rev-vdW-DF2 gives Ta(HI)N on N-terminated ε-TaN(10-11) a shortest Ta–N bond length between adsorbate and surface of 2.17 Å, a shortest tantalum-tantalum bond from adsorbate to surface of 2.67 Å, a shortest N–Ta bond length between adsorbate and surface of 2.07 Å, a Ta-I bond length of the adsorbed species of 2.99 Å, an I-H bond length of the adsorbed species of 1.67 Å and a Ta-N bond length of the adsorbed species of 1.89 Å.